Crystal  Space group  Method  ΔH_mix relative to TaAl3 (I4/mmm) and WAl3 (I4/mmm) [meV atom⁻¹]
TaWAl6  Cmmm, no. 65  PET-OMAD-S (machine-learned potential)  -4.516